Compound	Space group	Method	Result
Cs4AsH	C2/c, monoclinic	derived from DFT (r2SCAN)	band gap of the r2SCAN starting point for G0W0 0.58 eV
ordered AlAs0.5P0.5	P-4m2, tetragonal	DFT-r2SCAN	bulk modulus B0 83 GPa